Calculated properties

Calculations on Ga2MoTa2 (#127) with TPSS yield a density of states within about 0.2 eV of the Fermi level of 0.284 states/eV per atom.

With DFT-PBEsol, we obtain for CoPd2 (#71) (under biaxial strain of +2.25% in the (001) plane) a density of states within about 0.2 eV of the Fermi level of 0.978 states/eV per atom, a mean Fermi velocity of 3.228 10⁵ m/s, a spin polarisation near the Fermi level of -71.78 %, a largest spin moment on one atom of 2.040 μB, a magnetocrystalline anisotropy (positive for an easy axis) of 0.068 meV/atom and a magnetocrystalline anisotropy per volume (positive for an easy axis) of 0.796 MJ/m³.

With WC, we obtain for Al8Au (#139) (under biaxial strain of +1.5% in the (100) plane) a density of states within about 0.2 eV of the Fermi level of 0.334 states/eV per atom.

Calculations on BaPdNiAl5 (Imm2) with DFT-r2SCAN yield a density of states within about 0.2 eV of the Fermi level of 0.308 states/eV per atom.

With PBEsol+SOC, we obtain for Zr2CoPtCu2Al2 (P-4m2) a density of states within about 0.2 eV of the Fermi level of 0.666 states/eV per atom.

With MS1, we obtain for S2Se2SnW (#160) a density of states within about 0.2 eV of the Fermi level of 0.137 states/eV per atom.

Calculations on AsPb (#194) with optPBE-vdW yield a density of states within about 0.2 eV of the Fermi level of 0.533 states/eV per atom, a mean Fermi velocity of 5.684 10⁵ m/s and an energy relative to the C2/m structure of 53.84 meV/atom.

Calculations on Fe5Pb (#123) with DFT (LDA) yield a density of states within about 0.2 eV of the Fermi level of 0.904 states/eV per atom, a spin polarisation near the Fermi level of -46.94 % and a largest spin moment on one atom of 2.611 μB.

With DFT-HSE06, we obtain for GaHf6InN (#216) a density of states within about 0.2 eV of the Fermi level of 0.603 states/eV per atom.

With DFT-PBEsol, we obtain for Zr3Ru2Pt (P4/mmm) (remark: doubtful) a density of states within about 0.2 eV of the Fermi level of 0.642 states/eV per atom.

With HLE17, we obtain for Ge2NbV2 (#127) a density of states within about 0.2 eV of the Fermi level of 0.892 states/eV per atom.

Calculations on FeGe2Mg6 (#189) (under biaxial strain of -1.5% in the (11-20) plane) with BEEF-vdW yield a density of states within about 0.2 eV of the Fermi level of 0.379 states/eV per atom, a spin polarisation near the Fermi level of -14.95 % and a largest spin moment on one atom of 2.058 μB.

With rev-vdW-DF2, we obtain for F5O2Pd (#1) (under an applied pressure of 0.5 GPa) a density of states within about 0.2 eV of the Fermi level of 0.708 states/eV per atom.

Calculations on Ba2Cu6In (#164) (in the Ba2Ag6In lattice) with DFT-HSE06 yield a density of states within about 0.2 eV of the Fermi level of 0.439 states/eV per atom.

Calculations on PdSi2 (#58) with DFT-r2SCAN yield a density of states within about 0.2 eV of the Fermi level of 0.284 states/eV per atom and an energy relative to the C2/m structure of -54.20 meV/atom.

With MS2, we obtain for Ni3Si (#221) (under biaxial strain of +1% in the (110) plane) a density of states within about 0.2 eV of the Fermi level of 0.563 states/eV per atom, a mean Fermi velocity of 1.661 10⁵ m/s, an energy relative to the unstrained cell of 3.099 meV/atom and a mean in-plane stress, positive in tension of 4.627 GPa.